{"formula": "ordered MgTe0.5Se0.5", "sg": "No. 166", "xc": "DFT-r2SCAN", "C11 [GPa]": 109, "C12 [GPa]": 31.7, "C13 [GPa]": 30.2, "C33 [GPa]": 110, "C44 [GPa]": 37.7, "C14 [GPa]": -2.7}
{"formula": "CoPt(NH3)4(C2O4)2·4H2O", "sg": "I222", "xc": "r2SCAN+U+rVV10", "EFG tensor eigenvalue V_zz for N [×10²¹ V/m²]": -2.22, "N quadrupolar asymmetry parameter η_Q": 0.28, "modulus of the nitrogen nuclear quadrupole coupling e²Qq/h [MHz]": 1.10, "max. NQR freq. (N) [MHz]": 0.899, "EFG tensor eigenvalue V_zz for Co [×10²¹ V/m²]": -10.6, "Co quadrupolar asymmetry parameter η_Q": 0.17}
{"formula": "Rb2CuHgCl6", "sg": "No. 139", "xc": "r2SCAN+U+rVV10", "energy above the convex hull [meV/atom]": 10, "density [g/cm3]": 4.02, "E_form (SOC) [eV atom⁻¹]": -1.384}
{"formula": "Sr6Ag3Fe5O10Se4", "sg": "C222", "xc": "DFT-r2SCAN", "Ag 4d partial density of states at the Fermi level per eV per Ag atom": 0.024, "Sr 4d partial density of states at the Fermi level per eV per Sr atom": 0.027, "Fe 3d partial density of states at the Fermi level per eV per Fe atom": 1.44, "O 2p partial density of states at the Fermi level per eV per O atom": 0.074, "Se 4p partial density of states at the Fermi level per eV per Se atom": 0.041}
{"formula": "La5AgPb3", "sg": "P63/mcm", "xc": "DFT-r2SCAN", "La 5d partial density of states at the Fermi level per eV per La atom": 0.71, "La 4f partial density of states at the Fermi level per eV per La atom": 0.059, "Ag 4d partial density of states at the Fermi level per eV per Ag atom": 0.014, "Pb 6s partial density of states at the Fermi level per eV per Pb atom": 0.007, "Pb 6p partial density of states at the Fermi level per eV per Pb atom": 0.11}
{"formula": "FeIn(AsO4)2", "sg": "No. 119", "xc": "r2SCAN+U", "formation energy per atom [eV atom⁻¹]": -1.54}
{"formula": "Ni4Ir2Pt3", "sg": "No. 12", "case": "193Ir Mössbauer spectrum", "xc": "DFT-r2SCAN", "isomer shift (IS) at the Ir site relative to Ir metal [mm/s]": 0.32}
{"formula": "Ti3VGa2", "sg": "No. 65", "xc": "DFT-r2SCAN", "C44 [GPa]": 97.7, "C55 [GPa]": 108, "C66 [GPa]": 56.0}